{"formula": "aqueous Ge-Sn scission with HF as the etching species (GeH₂(OH)-SnH₃ cluster for GeSn)", "case": "3 further explicit waters, etchant at 1 mol/L, an alternative to the lowest path found, associative path", "xc": "r²SCAN-D4/SMD//B3LYP-D4", "remark": "this method missed its lab check; rough, as a constrained structure stands in for a saddle", "free energy of activation ΔG_act (25 °C, max. rise from reactants or any prior minimum) [kJ/mol]": 103.9}
{"formula": "W(110) bearing 3.5 terrace F per nm²", "case": "etch step *WO2F + *F → WO2F2(g) (the W is an adatom, and takes F from the terrace), 1.13 nm² cell", "xc": "RPBE//r²SCAN+rVV10", "remark": "not checked against measurements; other bonds change too; the saddle may be that of another motion", "activation energy [eV]": -0.05, "reverse activation energy from the adsorbed products [eV]": 0.03, "E_a,overall (largest rise from any state to a later one, incl. desorption) [eV]": 2.48}
{"formula": "adatom-reconstructed clean Si(111)-2×2", "case": "reaction SiH2Cl2(g) → SiHCl2* + H* (dissociative adsorption; SiHCl2 goes to the Si adatom and H to the Si rest atom) at an adatom and the nearest rest atom (bare Si and bare Si), 1.54 nm² cell", "xc": "transition-state theory on HSE06-D3(BJ)//r²SCAN+rVV10", "remark": "r2SCAN+rVV10 missed its lab check on barriers", "base-10 logarithm of the per-site rate (s⁻¹, per free site) of barrier crossing from the gas at 1 Torr and 400 °C": 1.0, "base-10 logarithm of the per-site rate (s⁻¹, per free site) of barrier crossing from the gas at 1 Torr and 600 °C": 1.3, "base-10 logarithm of the per-site rate (s⁻¹, per free site) of barrier crossing from the gas at 1 Torr and 800 °C": 1.5, "base-10 logarithm of the per-site rate (s⁻¹, per free site) of barrier crossing from the gas at 1 Torr and 1000 °C": 1.7, "lg(k/s⁻¹), adsorbed state → TS, at 400 °C": 8.0, "lg(k/s⁻¹), adsorbed state → TS, at 600 °C": 8.9}
{"formula": "3C-CSi", "sg": "F4̄3m, #216", "case": "bismuth dopant on a carbon site, charge +1, no free-carrier scattering, 1e20 defects/cm³", "xc": "PBEsol (partly with r²SCAN force constants) + T-matrix and Boltzmann transport", "remark": "the same calculation in r2SCAN missed its lab check on dopants that give free carriers; the defect's scattering is probably a little low", "phonon heat conductivity at a temperature of 200 K [W m⁻¹ K⁻¹]": 165, "phonon heat conductivity at a temperature of 400 K [W m⁻¹ K⁻¹]": 121, "phonon heat conductivity at a temperature of 600 K [W m⁻¹ K⁻¹]": 94.5}
{"formula": "Ge-doped β-Ga₂O₃ (C2/m, 4.17% of Ga sites substituted, 1.6×10²¹ cm⁻³)", "case": "periodic array of neutral dopants, site beside 4 O, at the undoped r2SCAN lattice, site symmetry m, no spin-orbit coupling", "xc": "r2SCAN", "remark": "not checked against measurements; another form is close in energy, and other methods may prefer it", "rms electron–defect scattering matrix element of the dopant multiplied by supercell volume Ω, for q = 0.67 Å⁻¹ at 1.21 eV from the conduction band edge [eV Å³]": 66}
{"formula": "short-circuited Pt(001)/BaTiO₃(001)/Pt(001) capacitor with a tetragonal P4mm film", "case": "17 cation planes thick, ending in TiO2, at -2% biaxial strain, fcc Pt strained to fit the film, abrupt single-domain model, planes counted from the interface that the polarization points away from", "xc": "r²SCAN+rVV10", "remark": "not checked against measurements", "DOS(E_F) of cation plane 1 [per eV per cation]": 0.097, "DOS(E_F) of cation plane 2 [per eV per cation]": 0.0076, "DOS(E_F) of cation plane 3 [per eV per cation]": 0.0053, "DOS(E_F) of cation plane 4 [per eV per cation]": 0.00014, "DOS(E_F) of cation plane 5 [per eV per cation]": 0.00026, "DOS(E_F) of cation plane 6 [per eV per cation]": 4.2e-06}
{"formula": "In-Ga-Zn oxide (amorphous, 2:2:1 metal atomic ratio)", "case": "Ga atom (neighbours O at 1.83, 1.85, 1.85 and 1.86 Å; nearest metal In at 3.04 Å), defect-free, quenched sample 8", "xc": "r2SCAN", "remark": "not checked against measurements; a learned potential made the glass", "initial-state chemical shift of the Ga 1s binding energy from its mean in the defect-free film [eV]": 0.02}
{"formula": "an isolated pair of neutral Mg and Lu atoms", "case": "lowest electronic state found, head-on collision, by centre-of-mass energy", "xc": "scalar-relativistic MP2", "remark": "not checked against measurements", "internuclear separation at closest approach for E = 1000 eV [angstrom]": 0.533, "internuclear separation at closest approach for E = 3000 eV [angstrom]": 0.3674}
{"formula": "gas-phase reaction MoO2Br2 + HOSiH2OSiH2OH → MoO2(OSiH2OSiH2OH)Br + HBr", "case": "second reactant: a molecular model of a pair of neighbouring silanols; surface modeled: silica", "xc": "r²SCAN-D4//ωB97X-D3(BJ)", "remark": "not checked against measurements; a proton relay through the neighboring OH wasn't searched, and can be far lower; another of the model's groups binds in the highest saddle, which may lie too low", "activation enthalpy ΔH‡ at 298 K for the singlet pathway from isolated reactants [kJ/mol]": -3.8}
{"formula": "one Cd atom on free-standing monolayer 1H-WS2 with two S vacancies, one in each face and as close as they can be", "xc": "RPBE on r²SCAN+rVV10 geometries", "remark": "the same calculation in r2SCAN+rVV10 missed its lab check", "E_b at the lowest-energy site, relative to the free atom (positive = bound) [eV]": -0.18, "saddle-point energy for permeation relative to the free atom [eV]": 6.28, "lowest-energy-site energy with respect to an adatom on the pristine monolayer [eV]": 0.03, "energy of the penetration transition state referenced to the adatom on the pristine sheet [eV]": 6.13}
{"formula": "one lithium atom on free-standing graphene with a six-atom hole (one ring) whose 6 rim atoms each carry one fluorine atom", "case": "where it lands", "xc": "r²SCAN+rVV10", "Li Bader charge [e]": 0.92, "Hirshfeld spin moment of Li [μB]": 0.00, "spin moment of the whole cell (N↑ − N↓) [μB]": 0, "distance of closest approach between Li and F atoms [angstrom]": 1.92}
{"formula": "clean Ru(0001)", "case": "reaction [C5H9O2]* + Hf(NMe2)4 → NMe2* + [C5H9O2]Hf(NMe2)3* (Hf(NMe2)4 = tetrakis(dimethylamido)hafnium) at a full inhibitor layer of pivalic acid (bound by tBuCOOH → C5H9O2* + ½ H2; 3.8 per nm²), less one molecule per cell,, 1.57 nm² cell", "xc": "r²SCAN+rVV10", "remark": "not checked against measurements; a chelated product may be lower; a product has no bond to the surface, and might desorb", "reaction energy before product desorption, relative to the separated reactants [eV]": -0.77}
{"formula": "Zn in place of one Pd atom 2.3 Å below the Pd(111) surface", "xc": "rev-vdW-DF2", "remark": "this method missed its lab check on pure metals", "substitutional energy of Zn at the Pd site (μ_Zn and μ_Pd from the pure solids) [eV]": -1.57, "E_seg (vs. equivalent site 4.5 Å deep, negative when this site is preferred) [eV]": -0.10}
{"formula": "β-N₄Si₃", "case": "zirconium dopant on a silicon site, charge -1, spin 1/2, about Cs symmetry, nucleus: Si with 4 N at 1.65 to 1.75 Å, 3.06 Å from the atom with the most spin, mean of 2 alike", "xc": "HSE06", "net spin within the atom's Voronoi cell [electrons]": 0.012, "net s-electron spin within the atom's projector augmented-wave sphere [electrons]": 0.005, "p-orbital spin population in the atom's PAW sphere [electrons]": 0.007, "d contribution to the site's PAW-sphere spin magnetisation [electrons]": 0.001}
{"formula": "organosilicate glass (SiCOH) with two methyl groups to three Si (modelled as Si27C18O45H54)", "case": "reaction Si-O + H2S → Si-SH + H-O of one molecule with one Si-O bond, at one 1.62 Å bond picked as typical, with the attacked Si bonded to 4 O, and the leaving O to 2 Si at an angle of 139° to the bond", "xc": "transition-state theory on r²SCAN+rVV10", "remark": "not checked against measurements; the glass is a bond-switching model; rough, as the saddle's unstable mode wasn't resolved; no tunnelling or back reaction", "common logarithm of the preexponential factor A in s⁻¹ (T = 25 °C, zero-point contribution included)": 11.3, "log10(k/s⁻¹) at 400 °C, with the molecule already next to the bond": -5.3, "lg r at 400 °C (reaction frequency r per bond in s⁻¹, gas uptake equilibrated at 1 bar)": -9.5, "common logarithm of the preexponential factor A in s⁻¹ (T = 400 °C, zero-point contribution included)": 11.1, "log10(k/s⁻¹) at 900 °C, with the molecule already next to the bond": 1.6, "lg r at 900 °C (reaction frequency r per bond in s⁻¹, gas uptake equilibrated at 1 bar)": -3.3}
{"formula": "gaseous Mo(iPrCp)2H⁻", "case": "singlet, anion of: hydridobis(isopropylcyclopentadienyl)molybdenum", "xc": "ωB97X-D3(BJ)", "smallest molybdenum–carbon internuclear separation (central atom to ligand) [angstrom]": 2.218, "maximum Mo–C distance (central atom to ligand) [angstrom]": 2.296, "distance between the central Mo atom and a coordinating H atom [angstrom]": 1.720, "H-Mo-iPrCp angle [degrees]": 102, "iPrCp-Mo-iPrCp angle [degrees]": 156}
{"formula": "gas-phase reaction La(SMe)3 → La(SMe)2 + SMe", "xc": "a collision-limit estimate on CCSD(T)//PBE0-D3(BJ)", "remark": "not checked against measurements", "log₁₀ of the upper-bound high-pressure-limit rate coefficient in s⁻¹ at 200 °C": -21.5, "log₁₀ of the upper-bound high-pressure-limit rate coefficient in s⁻¹ at 300 °C": -14.3, "log₁₀ of the upper-bound high-pressure-limit rate coefficient in s⁻¹ at 400 °C": -9.2}
{"formula": "In-doped wurtzite Al₀.₈₃Sc₀.₁₇N with In on 8.33% of cation sites", "case": "stress-free, one quasi-random Al36Sc8In4N48 cell", "xc": "r²SCAN+rVV10", "mean net Bader charge of Al [e]": 2.49, "mean net Bader charge of In [e]": 1.53, "mean net Bader charge of Sc [e]": 1.89, "mean net Bader charge of N [e]": -2.31}
{"formula": "initially bare Mo(100), after adsorbing 15.2 N per nm²", "case": "reaction N(g) → N(surface), 0.79 nm² cell", "xc": "RPBE//r²SCAN+rVV10", "remark": "r2SCAN+rVV10 missed its lab check; a rebuilt layer, which a real surface needn't reach; r2SCAN+rVV10's magnetism here may be an artefact", "integral reaction energy at this coverage, averaged from zero coverage [eV]": -6.03}
{"formula": "O₃SrTi", "sg": "Pm3̄m, #221", "case": "cubic perovskite structure, in tension along [110], other stresses relaxed", "xc": "RPBE", "remark": "not checked against measurements; in r2SCAN the structure is unstable, or nearly so, even before it's strained; earlier instabilities weren't tested", "nominal tensile strain at the stress maximum [%]": 40}
{"formula": "Co(PF₃)₃ on the mixed cobalt/silicon-terminated CoSi₂ (110) surface", "xc": "r²SCAN+rVV10//rev-vdW-DF2", "remark": "the same calculation in rev-vdW-DF2 missed its lab check", "formation energy relative to Co(s), HF(g), PH₃(g) and H₂(g) [eV]": -8.54}
{"formula": "reaction Ir(MeCp)(cod)(g) + 28 HCOOH(g) → Ir(s) + 42 CO(g) + 47/2 H2(g) + 14 H2O(g)", "case": "cod: 1,5-cyclooctadiene", "xc": "r²SCAN+rVV10//rev-vdW-DF2", "remark": "this method missed its lab check, putting depositions too far uphill", "electronic contribution to the reaction energy [eV]": 49.28, "thermodynamic driving force as ΔG of reaction at 200 °C, each gas at 1 bar [eV]": 7.69, "thermodynamic driving force as ΔG of reaction at 300 °C, each gas at 1 bar [eV]": 0.52, "thermodynamic driving force as ΔG of reaction at 400 °C, each gas at 1 bar [eV]": -6.68}
{"formula": "amorphous In-Ga oxide (In:Ga = 1:1)", "case": "O atom (neighbours In at 2.18 Å (which has 6 O), In at 2.21 Å (6 O), In at 2.28 Å (7 O), In at 2.30 Å (6 O)), defect-free, quenched sample 4", "xc": "r2SCAN", "remark": "not checked against measurements; a learned potential made the glass", "initial-state chemical shift of the O 1s binding energy from its mean in the defect-free film [eV]": 0.17}
{"formula": "second transition state in the aqueous oxidation of the Si-H bond of Si(OSiH3)3-H (a cluster model of silicon's native oxide) by H2O2 with HF", "case": "3 further explicit waters, etchant at 1 mol/L, its parts already together, multistep oxidation; at this point: H-O forms, Si-H breaks, O-O breaks and H transfer", "xc": "B3LYP-D4/C-PCM", "distance between the central Si and the leaving H [angstrom]": 1.589, "imag. freq. (abs. value) [cm-1]": 670}